Simulation summary

* Y3Sc2AlN6 (C2/m), neutral N vacancy (site 1 of 2), 36-atom cell: HSE06 calculated widest gap near the Fermi level 0.654 eV, calculated gap between filled and empty levels 0.000 eV
* Al1 Ca3 Mg2 (No. 65): PBEsol density of states within about 0.4 eV of the Fermi level 0.725 states/eV per atom
* As1 Mn2, (110)-cut slab, about 8 Å thick, with Cu for the outermost Mn: PBEsol+DMFT calculated band gap 0.00 eV
* Hf3ZrTiSe10, sheet: HSE06 calculated widest gap near the Fermi level 0.961 eV, calculated gap between filled and empty levels 0.961 eV
* Fe1 Mo3 V4 (No. 123), neutral antisite iron on the molybdenum sublattice (8-fold site), 32-atom cell: PBEsol mean outward shift of the defect site's first shell of neighbours -0.031 Å, largest shift of a host atom 0.041 Å
* Ag2In2GeO6 (C2/m), (010) surface, 9.5 Å film: mBEEF (remark: doubtful: it includes the strain energy of another functional's geometry) surface energy 0.99 J/m2
* Ca3Hf2TaN6 (C2/m), (100) surface, 20.8 Å film: SOGGA density of states within about 0.2 eV of the Fermi level 0.158 states/eV per atom
* Ag3 Au13 (No. 38): optB88-vdW (remark: doubtful) density of states within about 0.4 eV of the Fermi level 0.269 states/eV per atom
* Au4In2SnSb (I4/mmm): PBEsol (remark: doubtful) density of states within about 0.2 eV of the Fermi level 0.323 states/eV per atom
* Ba2EuReO6 (Fm-3m), (110) surface, 11.9 Å film: PBEsol (remark: not the ground state) net moment 0.73 μB/atom
* Rh3 Zn1 (No. 166), indium substituting for zinc (site 2 of 2), 1 in 9: HSE06 (remark: doubtful: it includes the strain energy of another functional's geometry) substitution energy -0.12 eV
* Au1 Cu9 Pt2 (No. 123): r2SCAN density of states within about 0.4 eV of the Fermi level 0.311 states/eV per atom
* Cd1 O3 Zn2 (No. 36), (110) surface plane, 10.1 Å film: r2SCAN mean distance to the nearest neighbour 1.972 Å, distance between the film's outermost nuclei 8.485 Å, shortest distance between two atoms 1.875 Å
* F6 Lu1 Y1 (No. 225): PBE0@PBE calculated widest gap near the Fermi level 10.11 eV, calculated gap between filled and empty levels 10.11 eV
* Au1 Cs2 O4 Pd1 (No. 38), (010) surface plane, 10.4 Å film: r2SCAN+D3(BJ) work function 3.58 eV
* Ge6 Mg1 Rh4 (No. 121), (001) surface plane, 4.5 Å film: r2SCAN (remark: doubtful) density of states within about 0.2 eV of the Fermi level 0.651 states/eV per atom
* Ba1 Ge1 Si1 Zn2 (No. 107), lanthanum substituting for barium, 1 in 5: r2SCAN+D3(BJ) density of states within about 0.4 eV of the Fermi level 0.209 states/eV per atom
* Al1 Pt3 Si4 Y2 (No. 115), neutral antisite platinum on the yttrium sublattice, 30-atom cell, from the pure elements: PET-OMat-S (machine-learned potential) defect formation energy 3.11 eV
* Mn1 O6 Sr1 Te1 (No. 149), (11-20) surface plane, 7.6 Å film: BEEF-vdW net moment 0.33 μB/atom
* Hf1 Pt2 Se10 Zr2 (No. 12): r2SCAN+D3(BJ) hole mass (harmonic mean over directions) 0.573 m_e, energy of mixing from Hf3Pt2Se10 and Zr3Pt2Se10 in the C2/m structure 0.905 meV/atom
* AgCu (R-3m): EAM (force field) bulk modulus 111 GPa
* Cr2 Te4 Zn1 (No. 227), neutral missing tellurium atom, 28-atom cell: r2SCAN density of states within about 0.4 eV of the Fermi level 0.225 states/eV per atom, spin polarisation near the Fermi level 93.60 %, net spin moment of the cell 25.96 μB, largest spin moment on one atom 3.601 μB
* Ba2 O3 S1 Sr2 (No. 139): DSH calculated band gap 4.17 eV
* Ga1 In2 Mg5 (No. 139), (100) surface plane, 11.1 Å film: optB88-vdW work function 3.53 eV